Computed values

Task: estimate the optB88-vdW result for Zr₂Ti₄TaMoGe₄ (I4mm, no. 107) (remark: doubtful: it includes the strain energy of another functional's geometry).
Answer: energy of mixing ΔE_mix (reference states: ZrTi₂TaGe₂ and ZrTi₂MoGe₂, both in space group P4mm) 3.549 meV atom⁻¹